Simulation summary

DFT (PBEsol) predicts that Ba2SrTe3 (P-3m1) has a computed direct gap E$_{g}$,dir of 1.940 eV. SevenNet-l3i5 (machine-learned potential) predicts that BaSrI$_{3}$Cl (R3m) has a V/N of 43.5 Å^3/atom.